Crystal; Theory; Remark; Barrier to pass through the sheet from its deepest site [eV]
one zirconium atom on an unsupported 1T-phase ZrS₂ monolayer with one sulfur vacancy on the upper side; HSE06+rVV10 on r²SCAN+rVV10 geometries; not checked against measurements; 2.45